Simulation summary

## bare (110) surface of NiAl, ordered monolayer of the thiol C12H23F3S (R-SH → RS* + ½ H2, R = 12,12,12-trifluorododecyl), coverage 4.33 molecules nm⁻², 1 per surface cell
BEEF-vdW on rev-vdW-DF2 geometries results
remark: not checked against measurements
per-molecule reaction energy ΔE$_{r}$ (from the uncoated surface and gaseous reactant, ΔE$_{r}$ < 0 favorable): -1.65 eV
substrate workfunction (WF) before SAM deposition: 4.93 eV